Calculations on Pt6CdAg3 (space group Pm, #6) (+2.25% (010) biaxial strain, out-of-plane dimension fixed) with r2SCAN+SOC yield a near-Fermi-level density of states (DOS, window half-width ≈ 0.2 eV) of 0.570 states/eV per atom. Calculations on TaMnIrAl (space group F-43m, #216) (under uniaxial strain of -0.75% in the [111] direction) with LAK yield an average volume per atom of 14 Å³ per atom. With DFT-r2SCAN, we obtain for TiAuAl (space group F-43m, #216) a theoretical direct band gap of 1.015 eV. With r2SCAN-L, we obtain for Nb2Ir3Pt3 (space group Fmmm) a near-Fermi-level density of states (DOS, window half-width ≈ 0.4 eV) of 0.619 states/eV per atom and an energy of mixing ΔE_mix (reference states: NbIr3 and NbPt3, both in space group Pm-3m) of -2.090 meV per atom. With DFT-PBEsol, we obtain for roquesite (CuInS2) a lowest optical phonon frequency at Γ (imaginary shown as negative) of 72.32 cm-1. With PET-MAD-S 1.6 (machine-learned potential), we obtain for NaCd2InSe2S2 (space group Fmm2, #42) a polycrystalline transverse sound velocity of 1.653 km/s and a ΘD (elastic) of 183.6 K. Calculations on Al2BAs2Sb (space group Imm2, #44) with WC yield an E_f of -0.1 eV/atom. Calculations on Cd2SeTe (space group I-42d, #122) (at p = 2 GPa) with WC yield an average volume per atom of 30 Å³ per atom. Calculations on Sc3Au2Zn (space group P4/mmm, #123) with MACE-MPA-0 (machine-learned potential) yield an average volume per atom of 19 Å³ per atom. With PET-OMat-S (machine-learned potential), we obtain for ZnSnF6 (space group R-3, #148) (+1.5% equibiaxial strain in (0001)) an energy relative to the unstrained structure of 0.422 meV per atom and a ⟨σ∥⟩ (tension positive) of 0.310 GPa. With HSE06+BSE, we obtain for LuScSi2O7 (space group C2) (remark: doubtful) a binding energy Eb of the lowest-energy direct exciton of 1.263 eV, an EX (lowest bright state) of 5.566 eV and a refractive index at 589 nm including excitonic effects of 1.869. Calculations on Ag2HgSiOTe3 (space group Cm, #8) with DFT-PBEsol yield a theoretical band gap of 0.2 eV.